When interstitial N at the coincidence interface of NiAl(110) with N-terminated wurtzite AlN(000-1) (most stable interstitial site, one solute atom per 0.93 nm², matched at 8:11 surface cells, rotated by 12.4°, AlN strained by 3.7% and -2.7%) is calculated with r²SCAN (remark: not checked against measurements; an idealized interface, with no sites tried inside the AlN), the segregation energy from an interstitial site in bulk NiAl (negative if bound) is -2.21 eV.